Computed values

DFT (r2SCAN) predicts that Ca2Zr7O16 (C2/m) has a net spin moment of 0.0 Bohr magnetons per atom.
DFT (r2SCAN) predicts that GaNiMg₂ (#216) has a mass density of 4.86 g/cc, an energy relative to competing phases of 168 meV per atom, an energy of cohesion of 2.85 eV per atom and a D(E_F) of 0.30 per eV per atom.